Computed values

baddeleyite-type hafnium oxide, Te at the O position, on the O site with 4 Hf neighbours at a mean 2.20 Å, net spin 1 μB at charge +5 and 0 μB at charge +4, in a metastable form at charge +5 by DD-r2SCAN (remark: it has rearranged away from the named sites; one charge is never the lowest (negative U); an unsure charge correction; such values missed their lab check) → PL band width W(0 K) for electron capture by the +5 state 0.51 eV